Formula  Symmetry  System  Method  Substitution energy E_sub [eV]
Hf3Zr5N8  P-1  oxygen substituting for nitrogen (O_N) (site 2 of 4), 1/16 substitution  SevenNet-0 (machine-learned potential)  -1.2